First-principles data

compound, space group, case, functional, result
Pd5In, "P-6m2, no. 187", fixed Ag5In cell, r²SCAN, mean distance to the nearest neighbour 2.896 Å; mean distance from the Pd site to its 12 nearest neighbours 2.970 Å
MnAgGa, P63/mmc, on the lattice of MnCuGa, GGA-PBEsol, mean distance to the nearest neighbour 2.448 Å; mean distance from the Ag site to its 11 nearest neighbours 2.593 Å